Calculated properties

According to r2SCAN+rVV10, AgBi3Te5 [P3m1] has a formation energy per atom of -0.22 eV per atom.

At the r2SCAN meta-GGA level, AsCuGeSe [Pca21] shows a formation energy per atom of -0.19 eV per atom.